First-principles data

compound	space group	system	method	remark	net spin magnetization integrated over the cell [μ_B]	maximum site-projected spin moment [μ_B]
Rb₃FrSe₂	P-4m2	neutral Va_Rb center (site 1 of 3), 24-atom cell	PBEsol	-	0.927	0.134
orthorhombic lanthanum lutetium oxide	-	Hf_La center, 1 in 8	WC	-	1	0.308
SrNaAs	F-43m	neutral Va_Sr center, 24-atom cell	r2SCAN	-	2	0.340
Ca2YAgSe4	P2/m	Br substituting for Se (next to 2 Ag, 3 Ca and 1 Y), 1 in 16	PBEsol	doubtful	0.396	0.037
HMnNiO₃	Cmc2₁	neutral Va_Ni center, 24-atom cell	PBEsol	doubtful: the moment doesn't fit the electron count, so bands are partly filled on this k-mesh	0.960	2.948
GeCu2O4	C2/c	Ti substituting for Ge, 1 in 4	MS-PBEl	-	0.000	0.668
Mo₂STe₃	P-6m2	Nb_Mo center (site 1 of 3), 1 in 12	vdW-DF	doubtful	0.119	0.041
lanthanum orthoferrite (LaFeO₃)	Imma	neutral Va_Fe center, 40-atom cell	HSE12	doubtful: the run may have ended in a false, metastable or unconverged electronic or spin state	28	4.136
6H-zinc sulphide	-	Ni_Zn center (site 2 of 3), 1 in 18	PBEsol	-	2	1.170
SiN2	Pa-3	Cr substituting for Si, 1 in 16	PBEsol	-	2	1.822
In₃ScY₂Se₆	C2/m	Gd_Y center, 1 in 6	PBEsol	-	7	6.863
BZO (BaZrO₃)	I4/mcm	Cr_Zr center, 1 in 8	MGGAC	-	1.995	2.096